Calculated properties

formula & space group & case & method & largest Y–ligand distance in the first coordination shell [Å] & average strain perpendicular to the loading direction [%] \\
\hline
Y$_2$GeSiO$_7$ & Cm, no. 8 & +2% strain applied along the [001] axis & GGA-PBEsol & 2.326 & -0.673 \\